compound & system & functional & remark & result \\
\hline
α-cristobalite SiO2(101) terminated by 4.9 non-geminal single silanol groups per nm² & reaction O-SiH3* + H2O + H2O → O-SiH2(OH)* + H2 + H2O (co-reactant's ligand exchange; following O-H* + SiH3(NiPr2) → O-SiH3* + HNiPr2; the grafted Si is bonded to one O of the surface), A = 1.63 nm² per surface cell & transition-state theory on RPBE//r2SCAN+rVV10 & r2SCAN+rVV10 missed its lab check on barriers; a higher saddle may lie on the way & log10 of the rate constant of crossing the barrier in s⁻¹ (from the adsorbed state, 100 °C) -6.2; log10 of the rate constant of crossing the barrier in s⁻¹ (from the adsorbed state, 200 °C) -2.5; log10 of the rate constant of crossing the barrier in s⁻¹ (from the adsorbed state, 300 °C) -0.2; log10 of the rate constant of crossing the barrier in s⁻¹ (from the adsorbed state, 400 °C) 1.4 \\
H/Si(001)-(2×1) with rebonded SB-type steps & reaction SiCl2(g) + H* → SiHCl2* (insertion in a surface bond) at a surface Si atom that is rebonded to a step, A = 4.73 nm² per surface cell & transition-state theory on r2SCAN+rVV10 & not checked against measurements & log10 of the rate constant of crossing the barrier in s⁻¹ (from the adsorbed state, 800 °C) 9.3; log10 of the rate constant of crossing the barrier in s⁻¹ (from the adsorbed state, 1000 °C) 9.7 \\